Simulation summary

Ta2SnSe4 in No. 166; r²SCAN+rVV10; crystallographic density Dx: 8.34 g/cm^3; formation energy ΔEcp relative to the most competing phases: 5 meV atom⁻¹; cohesive energy of the solid: 5.22 eV atom⁻¹
SbF3 in No. 40; r2SCAN meta-GGA; crystallographic density Dx: 4.52 g/cm^3; formation energy ΔEcp relative to the most competing phases: -81 meV atom⁻¹; cohesive energy of the solid: 3.78 eV atom⁻¹ [measured: density 4.379 g/cm³ (orthorhombic, 294 K), cohesive energy 3.66 eV per atom (heats of formation)]
antifluorite Rb2S; r²SCAN+rVV10; crystallographic density Dx: 2.95 g/cm^3; formation energy ΔEcp relative to the most competing phases: -423 meV atom⁻¹; cohesive energy of the solid: 2.81 eV atom⁻¹ [measured: density 2.91 g/cm³ (cubic, 298 K), cohesive energy 189 kcal/mol (antifluorite)]
BiSCl in No. 62; optB86b-vdW; crystallographic density Dx: 5.72 g/cm^3; formation energy ΔEcp relative to the most competing phases: 19 meV atom⁻¹ [measured: density 6.04 g/cm³ (298 K, X-ray)]